r2SCAN gives monoclinic AlPO₄ (aluminum phosphate) [P2₁] (biaxial ε_∥ = +2.4%, (001) plane) a theoretical smallest valence-to-conduction band gap at the same k-point of 6.231 eV. AM05 gives CrB-type vanadium monoboride (uniaxially strained by -2.4% along [010]) a lowest optical phonon frequency at Γ (imaginary shown as negative) of 293.6 1/cm. AM05 predicts that rhombohedral GaIn₂Y₂N₅ [R3̄m] has a V/N of 12.6 A^3/atom. r2SCAN gives orthorhombic ScPO₄ (scandium phosphate) [Cmmm] a reciprocal of the direction-averaged inverse hole effective mass of 1.919 mₑ.